| Crystal | Space group | Theory | Spin polarisation of the current, negative for the minority spin [%] |
|---|---|---|---|
| Ti2Os | P-3m1 | DFT-r2SCAN | 0.0 |